Simulation summary

r²SCAN gives Ru<sub>2</sub>Al<sub>3</sub> (No. 139) (Os<sub>2</sub>Al<sub>3</sub>-type, (110)[1-10] shear, other stress components relaxed) a shortest interatomic distance d(Al–Al) at the highest stress for pairs that were neighbours before straining of 2.68 Å, a longest Al–Al bond length at peak stress (bonds as defined in the unstrained crystal) of 3.41 Å, a minimum Ru–Al distance at maximum stress among atoms that are neighbors in the unstrained crystal of 2.52 Å, a longest Ru-Al distance at maximum stress among pairs that are neighbours in the undeformed lattice of 2.79 Å, a shortest interatomic distance d(Ru–Ru) at the highest stress for pairs that were neighbours before straining of 2.99 Å and a longest Ru–Ru bond length at peak stress (bonds as defined in the unstrained crystal) of 2.99 Å.